Simulation summary

rMS-RPBEl predicts that the (100) surface of W<sub>2</sub>IrRh in I4/mmm (film thickness 7.7 Å) has a DOS within ~0.2 eV of E<sub>F</sub> of 0.933 states/eV per atom.
r2SCAN+SOC gives the (100) surface of ScPt2Si2 in P4/nmm (5.8 Å film) (remark: doubtful: it includes the strain energy of another functional's geometry) a γ<sub>surf</sub> of 1.65 J/m^2.
HSE06 predicts that antimony on the phosphorus site (site 1 of 7) in Ga<sub>7</sub>AlP<sub>7</sub>As in Cm (substituted fraction x = 1/14) has a calculated widest band gap in the vicinity of the Fermi level of 1.703 eV and a calculated occupied-unoccupied gap of 1.703 eV.
PBEsol gives Y<sub>2</sub>Ag<sub>2</sub>Te<sub>3</sub>S in Cm a polycrystalline P-wave velocity of 3.611 km/s, a transverse wave speed c<sub>T</sub> in a polycrystalline solid of 1.940 km/s and a Debye temperature Θ<sub>D</sub> from the average sound velocity of 217.3 K.
r2SCAN predicts that the (110) surface of Cs2PtF6 in Fm-3m (6.3 Å film) has a calculated band gap of 3.25 eV.
r2SCAN+rVV10 gives the (11-20) surface of MoRhCo<sub>2</sub> in P3m1 (film thickness 4.0 Å) (remark: doubtful: it includes the strain energy of another functional's geometry) a γ<sub>surf</sub> of 2.71 J/m^2.
optB88-vdW predicts that LaPtAs in P6<sub>3</sub>/mmc has a DOS within ~0.4 eV of E<sub>F</sub> of 0.367 states/eV per atom.
HSE12s predicts that Al<sub>2</sub>B<sub>4</sub>SbPAs<sub>4</sub> in Cm (remark: doubtful) has an electron effective mass m* of 0.33 m_e.
HSE06 gives KAlTi<sub>2</sub>O<sub>6</sub> in C2/c a unit-cell parameter a of 9.120 angstrom, a lattice parameter b of 11.48 angstrom, a length of lattice vector c of 6.124 angstrom, a calculated density of 2.886 g/cm³, an average nearest-neighbour interatomic distance of 1.876 angstrom and a β (conventional cell) of 112.3 °.
TM predicts that the (010) surface of BiTaO<sub>4</sub> in Cm (film thickness 3.9 Å) has an EA of 3.23 eV.
r2SCAN predicts that the (100) surface of CsCuF<sub>3</sub> in I4/mcm (film thickness 9.7 Å) (remark: doubtful) has a DOS within ~0.2 eV of E<sub>F</sub> of 0.232 states/eV per atom.
WC gives bismuth on the tin site (site 3 of 3) in Sn<sub>5</sub>Se<sub>7</sub> in C2/m (x_Bi = 20%) a DOS within ~0.4 eV of E<sub>F</sub> of 0.328 states/eV per atom.
HSE06 gives Sr<sub>2</sub>OsH<sub>6</sub> in Fm-3m a volume of 12.2 Å^3/atom.
RS-DDH predicts that a neutral La monovacancy (V_La) in RbK2LaBr6 in R3 (40-atom host supercell) (remark: doubtful) has a calculated widest band gap in the vicinity of the Fermi level of 3.748 eV.
HSE06 predicts that N substituting for O in LaSnO in P4/nmm (1 in 8) (remark: doubtful) has a DOS within ~0.4 eV of E<sub>F</sub> of 0.249 states/eV per atom.
HSE06 predicts that BaMo<sub>2</sub>O<sub>6</sub> in C2/m (remark: doubtful: it includes the strain energy of another functional's geometry) has a heat of formation of -2.33 eV/atom.
r2SCAN predicts that a (100) film of Ca3Mg2Al7 (about 14 Å thick (on the ordered crystal's own axes), with Sn for the outermost Al) (remark: doubtful: a label or description may not fit the structure that was computed) has a DOS within ~0.2 eV of E<sub>F</sub> of 0.390 states/eV per atom.
r2SCAN+SOC predicts that titanium on the zirconium site in ZrNbSi<sub>2</sub>As<sub>2</sub> in P4mm (substituted fraction x = 1/4) has a DOS within ~0.4 eV of E<sub>F</sub> of 0.272 states/eV per atom.
rVV10 gives a free-standing 2D crystal of ZrSHBr in R3m (1 layer thick) (remark: doubtful) an ionization potential (IP) of 6.85 eV.
vdW-DF-cx gives gallium on the aluminum site (5-fold site) in LaAl<sub>3</sub>Si in I4mm (substituted fraction x = 1/15) (remark: doubtful: it includes the strain energy of another functional's geometry) a substitution energy E<sub>sub</sub> of -0.39 eV.
HISS predicts that Ti<sub>5</sub>Rh<sub>4</sub>Pd in P4/mmm has a DOS within ~0.2 eV of E<sub>F</sub> of 0.578 states/eV per atom.
PBEsol predicts that K<sub>5</sub>AuI<sub>4</sub> in I4/mmm has a G<sub>H</sub> of 5.97 GPa, an E<sub>Hill</sub> of 15.39 GPa, a C<sub>11</sub> of 19.95 GPa, a C<sub>12</sub> of 13.36 GPa and a C<sub>13</sub> of 3.32 GPa.
HSE06 predicts that a neutral missing nitrogen atom (site 6 of 7) in Hf<sub>2</sub>Zr<sub>4</sub>TiN<sub>7</sub> in Cm (42-atom supercell) has a DOS within ~0.4 eV of E<sub>F</sub> of 0.299 states/eV per atom.
HISS+SOC predicts that the (100) surface of CsCuSe in Cmcm (film thickness 8.2 Å) has an EA of 2.25 eV.